First-principles data

Within r2SCAN, chalcopyrite LiAlTe2 is found to have a r2SCAN-calculated ε_inf of 5.60. Within r2SCAN+rVV10, beta-Ti3Au (space group Pm-3n) is found to have a crystallographic density Dx of 8.67 g/cm³, an E_hull (compound itself excluded from the hull) of -116 meV atom⁻¹, a cohesive energy of 5.03 eV per atom and a Fermi-level density of states of 0.84 per eV per atom. Sb3O3Se (space group R-3) was studied in r2SCAN, where its formation energy equals -0.89 eV per atom. Within r2SCAN, rhombohedral Nb2Ga4C5 (niobium gallium carbide) (space group R-3m) is found to have a mean atomic volume of 11.8 Å³/atom.